DFT results

HISS gives an iron-on-gallium substitution (Fe$_\text{Ga}$) in wurtzite GaN (total magnetization (μB): 5 for q = 0, 4 for q = -1) (remark: this level is far from its measurements; this method missed its lab check) a (−/0) level relative to the valence band maximum of 2.76 eV and a (−/0) level's depth below the conduction band minimum of 1.29 eV. Measurements on GaN (wurtzite, P63mc) find a defect level below the conduction band of 0.7 eV (for Fe, deep acceptor).
DD-r²SCAN predicts that a ruthenium-on-aluminum substitution (Ru$_\text{Al}$) in wurtzite AlN (total magnetization (μB): 2 for q = -1, 3 for q = -2) (remark: the spin is unsure) has a (2−/−) level relative to the valence band maximum of 4.66 eV and a (2−/−) level's depth below the conduction band minimum of 1.99 eV.
r²SCAN+rVV10 on r²SCAN geometries gives an extra Au atom in hydrogenated amorphous silicon, with 10% H (mean over cells' lowest sites) (remark: not checked against measurements; a learned potential made the glass) a (−/+) level relative to the valence band maximum of 0.44 eV.
HSE06 gives copper at an interstitial site (Cu$_\text{i}$) in cubic ZnTe (remark: a lower state may be missing; the guest may have taken a host atom's site; spin-orbit coupling matters here, and is left out; less sure for a partly filled d or f shell; this method missed its lab check) a (−/+) level relative to the valence band maximum of 1.92 eV and a (−/+) level's depth below the conduction band minimum of 0.41 eV.
r²SCAN with HSE06 band edges gives a rhenium-on-gallium substitution (Re$_\text{Ga}$) in monoclinic Ga$_2$O$_3$ (Wyckoff letter i, multiplicity 4, bonded to 6 O, mean bond length 2.00 Å) (remark: spin-orbit coupling matters here, and is left out; less sure for a partly filled d or f shell; an unsure finite-size correction; the host's gap may be too narrow) a (2+/3+) level relative to the valence band maximum of 1.16 eV and a (2+/3+) level's depth below the conduction band minimum of 3.04 eV.
DD-RSH-CAM gives a bismuth-on-hafnium substitution (Bi$_\text{Hf}$) in ordered Hf$_{0.5}$Zr$_{0.5}$O$_2$ (space group P-1) (ordered phase of the alloy) (remark: spin-orbit coupling matters here, and is left out; this method missed its lab check) a (−/+) level relative to the valence band maximum of 2.69 eV and a (−/+) level's depth below the conduction band minimum of 3.83 eV.
DD-r²SCAN gives a rhodium-on-silicon substitution (Rh$_\text{Si}$) in β-Si$_3$N$_4$ (space group P6$_3$/m) (total magnetization (μB): 0 for q = -3, 1 for q = -4) (remark: one charge is never the lowest (negative U); the spin is unsure; an unsure charge correction) a (4−/3−) level relative to the valence band maximum of 5.18 eV and a (4−/3−) level's depth below the conduction band minimum of 1.77 eV.
r²SCAN with HSE06 band edges predicts that interstitial Ta in ceria (CeO2) (space group Fm-3m) (remark: a lower state may be missing; spin-orbit coupling matters here, and is left out; less sure for a partly filled d or f shell; r2SCAN misplaces the host's 4f levels; an unsure finite-size correction; the host's gap may be too narrow) has a (3+/5+) level relative to the valence band maximum of 2.02 eV and a (3+/5+) level's depth below the conduction band minimum of 1.61 eV.
G0W0 from r²SCAN + r²SCAN relaxation energies predicts that Ru on Ga's site in zinc-blende GaAs (space group F-43m) (remark: not converged with the cell's size; spin-orbit coupling matters here, and is left out; less sure for a partly filled d or f shell; a charge may not be stable; not checked against measurements) has a (−/0) level relative to the valence band maximum of 1.42 eV.
r²SCAN+rVV10 predicts that H on Se's site in free-standing monolayer 2H-MoSe2 (remark: such values missed their lab check) has a (0/+) level relative to the valence band maximum of 0.34 eV, a (0/+) level's depth below the conduction band minimum of 1.23 eV, an ε(+1/0) − E$_{vac}$ of -5.24 eV, a (−/0) level relative to the valence band maximum of 1.21 eV, a (−/0) level's depth below the conduction band minimum of 0.36 eV and an ε(0/-1) − E$_{vac}$ of -4.37 eV.
r2SCAN predicts that Y on Si's site in alpha-quartz SiO2 (space group P3221) (net spin 1 μB at charge 0 and 0 μB at charge -1) (remark: it has rearranged away from the named sites; this method missed its lab check) has a (−/0) level relative to the valence band maximum of 0.92 eV and a (−/0) level's depth below the conduction band minimum of 5.68 eV.
DD-PBE0 on r²SCAN geometries gives an extra Cu atom in porous organosilicate glass (SiCOH) with two methyl groups to three Si (mean of per-cell minimum-energy sites) (remark: not checked against measurements; the glass is a bond-switching model) a (+/2+) level relative to the valence band maximum of 2.90 eV, a (0/+) level relative to the valence band maximum of 7.22 eV and a (−/0) level relative to the valence band maximum of 7.26 eV.
HSE06 gives the hydrogen-strontium pair (H$_\text{i}$–Sr$_\text{Hf}$) in baddeleyite-type HfO$_2$ (total magnetization (μB): 1 for q = +2, 0 for q = +1, metastable minimum for q = +1) (remark: the host itself traps this carrier about as well) a (+/2+) level relative to the valence band maximum of 0.38 eV and a (+/2+) level's depth below the conduction band minimum of 5.34 eV.
r²SCAN with HSE06 band edges + a polaron self-interaction correction gives a potassium-on-zirconium substitution (K$_\text{Zr}$) in monoclinic ZrO$_2$ (space group P2$_1$/c) (remark: a charge may not be stable; the host's gap may be too narrow; the carriers probably lie mostly on the host's atoms) a (3−/2−) level relative to the valence band maximum of 1.71 eV and a (3−/2−) level's depth below the conduction band minimum of 3.49 eV.
DD-RSH-CAM gives Sn on S's site in 2H-MoS2 (space group P63/mmc) a (−/0) level relative to the valence band maximum of 0.65 eV, a (−/0) level's depth below the conduction band minimum of 0.82 eV, a (2−/−) level relative to the valence band maximum of 1.02 eV and a (2−/−) level's depth below the conduction band minimum of 0.45 eV.
G0W0 from r²SCAN + r²SCAN relaxation energies gives silicon at an interstitial site (Si$_\text{i}$) in wurtzite BeO (space group P6$_3$mc) (remark: a lower state may be missing; the host's gap may be too narrow; not converged with the cell's size; not checked against measurements) a (−/0) level relative to the valence band maximum of 7.53 eV and a (2−/−) level relative to the valence band maximum of 8.13 eV.
HSE06 predicts that V_Ga in free-standing monolayer GaTe (remark: such values missed their lab check) has a (2−/−) level relative to the valence band maximum of 2.63 eV, a (2−/−) level's depth below the conduction band minimum of -0.46 eV and an ε(-1/-2) − E$_{vac}$ of -3.09 eV.
HSE06 predicts that arsenic at an interstitial site (As$_\text{i}$) in c-Si (most favourable atomic arrangement for each defect charge) has a (0/+) level relative to the valence band maximum of 0.38 eV, a d(E$_T$ − E$_V$)/dp, +1/0 level of -22 meV/GPa and a d[E$_C$ − ε(+1/0)]/dP of 5 meV/GPa.
G0W0 from r²SCAN + r²SCAN relaxation energies predicts that a germanium-on-carbon substitution (Ge$_\text{C}$) in 4H-SiC (Wyckoff 2b site, 4-fold coordinated by Si, mean neighbour distance 1.88 Å) (remark: the host's gap may be too narrow; not converged with the cell's size; not checked against measurements) has a (0/+) level relative to the valence band maximum of 0.47 eV.
HSE06 gives the nitrogen-arsenic pair (N$_\text{C}$–As$_\text{C}$) in cubic diamond (C) (most favourable atomic arrangement for each defect charge) a (0/+) level relative to the valence band maximum of 2.91 eV, a d(E$_T$ − E$_V$)/dp, +1/0 level of 0 meV/GPa and a d[E$_C$ − ε(+1/0)]/dP of 6 meV/GPa.
HSE06 gives interstitial Ti in zinc-blende GaP (space group F-43m) (remark: a lower state may be missing; less sure for a partly filled d or f shell; this method missed its lab check) a (+/2+) level relative to the valence band maximum of 0.70 eV, a (+/2+) level's depth below the conduction band minimum of 1.56 eV, a (0/+) level relative to the valence band maximum of 2.08 eV and a (0/+) level's depth below the conduction band minimum of 0.18 eV.
HSE06 predicts that a boron-on-oxygen substitution (B$_\text{O}$) in LiNbO3-type LiTaO$_3$ (remark: the host's gap is unsure) has a (−/3+) level relative to the valence band maximum of 4.60 eV, a (−/3+) level's depth below the conduction band minimum of 0.89 eV, a (3−/−) level relative to the valence band maximum of 4.62 eV and a (3−/−) level's depth below the conduction band minimum of 0.87 eV.
G0W0 from r²SCAN + r²SCAN relaxation energies predicts that Au on Si's site in ZrSiO4 (space group I41/amd) (remark: spin-orbit coupling matters here, and is left out; less sure for a partly filled d or f shell; the host's gap may be too narrow; not converged with the cell's size; not checked against measurements) has a (0/+) level relative to the valence band maximum of 1.39 eV, a (−/0) level relative to the valence band maximum of 2.27 eV, a (2−/−) level relative to the valence band maximum of 3.67 eV and a (3−/2−) level relative to the valence band maximum of 4.24 eV.
DD-RSH-CAM predicts that a fluorine-on-oxygen substitution (F$_\text{O}$) in cubic Y$_2$O$_3$ (space group Ia-3) (remark: a lower state may be missing; the carriers may be the host's own; a charge may not be stable; the host's gap may be too wide; this method missed its lab check) has a (−/0) level relative to the valence band maximum of 6.71 eV and a (−/0) level's depth below the conduction band minimum of 0.37 eV.